| compound | space group | method | volume [Å³ per atom] |
|---|---|---|---|
| Sc₂Zr₃Ru₂ | C2/m | r2SCAN meta-GGA | 20.8 |
| Ba₆ZnGa₂ | Immm | r2SCAN meta-GGA | 44.0 |